## Ag1 Mg1 Sr2 [P4/mmm]
LDA results
density of states N(E) averaged over approximately E_F ± 0.2 eV: 0.835 states/eV per atom